DFT results

Σ11 (110) twist grain boundary in bcc Mo
functional: r2SCAN meta-GGA
remark: not checked against measurements
work of separation, W$_{sep}$: 4.97 J/m^2

Σ7 (111) twist grain boundary in fcc Cu
functional: RPBE
remark: not checked against measurements
work of separation, W$_{sep}$: 1.90 J/m^2

hcp Ru(10-10)/6.9 F atoms per nm²/hcp Ru(10-10) junction, layers listed bottom to top, close-packed directions aligned
functional: DFT (PBEsol)
remark: the same calculation in r2SCAN missed its lab check; an idealized interface; a lower structure may exist
work of separation along the weakest cleavage plane: 3.37 J/m^2